Computed values

With DFT (r2SCAN), we obtain for a nanosheet of Janus PtSSe (2L) (remark: doubtful) an electron affinity (EA) of 5.47 eV.